formula	symmetry	system	theory	ΔE_sub [eV]
CaMgScIn	F-43m	hafnium atom occupying a scandium lattice site, 1/8 substitution	PBEsol	1.1